DFT results

S at a (10-12)[1-210] STGB in hcp Ru, substituting for Ru, 1.46 solute atoms per nm² | PBEsol + Landauer transport (remark: the same calculation in r2SCAN missed its lab check on pure metals' clean boundaries; may not be converged) | specific resistance added to the clean boundary's 0.039 fΩ m² | specific resistance 0.583 fΩ m² | mean electron reflection probability 50.3 % | Landauer conductance per area 0.8623 ×10¹⁵ S/m²
boron-containing Σ = 7 (321)[-111] symmetrical tilt boundary in body-centred cubic Mo, interstitial, 1.08 solute atoms per nm² | r2SCAN + Landauer transport (remark: this method missed its lab check on pure metals' clean boundaries; may not be converged) | specific resistance added to the clean boundary's -0.006 fΩ m² | specific resistance 0.761 fΩ m² | mean electron reflection probability 47.6 % | Landauer conductance per area 0.6253 ×10¹⁵ S/m²
Al at the interface of a Σ13 (431)[-111] symmetric tilt bicrystal of fcc Cu, substituting for Cu, 1.02 solute atoms per nm² | LAK + Landauer transport (remark: the same calculation in r2SCAN missed its lab check on pure metals' clean boundaries; may not be converged) | specific resistance added to the clean boundary's 0.001 fΩ m² | specific resistance 0.147 fΩ m² | mean electron reflection probability 14.5 % | Landauer conductance per area 0.9867 ×10¹⁵ S/m²